Simulation summary

Formula; System; Method; Cd Bader charge q (ground state) [e]; Bader charge difference Δq of Cd (defective minus pristine crystal) [e]
sphalerite-type CdTe; defect pair of a missing Cd atom and a F substitutional on Te (v_Cd–F_Te), charge +1, atom: Cd with 1 F at 2.20 Å and 3 Te at 2.80 to 2.92 Å, 2.2 Å from the defect; DFT (r2SCAN); 0.82; 0.22